DFT results

PBEsol on HSE06 geometries predicts that an Al-site vacancy next to a N-for-O substitution in θ-aluminium oxide (charge +1, spin 1/2, on the Al site with 4 O at a mean 1.77 Å and the O site with 3 Al at a mean 1.83 Å, about C1 symmetry, nucleus: Al with 6 O at 1.83 to 2.00 Å, 2.7 Å from the atom with the most spin) (remark: the isotropic part lacks core polarization) has an isotropic ²⁷Al hyperfine coupling a of 46.3 MHz and an axial ²⁷Al hyperfine coupling b (A∥ = a + 2b) of 4.20 MHz.